First-principles data

Cl substituting for Al at the Σ5 (310)[001] symmetric tilt grain boundary in θ-CuAl2, 1.1 solute atoms per nm² by r²SCAN (remark: not checked against measurements; may include another fault beside the boundary) → ΔE_seg, most stable site, referenced to the like site in bulk CuAl2 (negative for binding) -1.30 eV